Simulation summary

HSE06 hybrid DFT predicts that a regular Si-Si bond with added O near the interface of nitrided SiO2 on Si(001) (1.2 Å from interface 1 on the Si side) (remark: one site in one model; shallow levels aren't counted) has a stable charge across the gap of Si of 0.00 e.

r2SCAN meta-GGA gives a Si dangling bond (backed by two N and one O) with Sb in place of the Si near the interface of Si4O5N2 on Si(001) (in the amorphous Si₄O₅N₂, 1.9 Å away from interface 1) (remark: one site in one model; shallow levels aren't counted) a stable charge across the gap of Si of 0.00 e.